First-principles data

## polar Pca2₁ Hf0.25Zr0.75O2 containing La on 6.25% of cation sites together with compensating O-site vacancies on 1.56% of O sites, stress-free, one quasi-random Zr23Hf7La2O63 cell, lowest unconstrained path found for polarization reversal in 32 formula units
r2SCAN+rVV10 results
volume per cation at the transition state: 34.47 Å^3
theoretical energy gap (at the transition state): 4.17 eV

## polar orthorhombic (Pca21) HfO2 with N on 3.12% of the anion sites and compensating vacancies on 1.56% of the O sites, (001) film at -2% biaxial strain, Hf32O61N2 cell, lowest unconstrained path found for polarization reversal in 32 formula units
r2SCAN+rVV10 results
volume per cation at the transition state: 32.37 Å^3
theoretical energy gap (at the transition state): 3.55 eV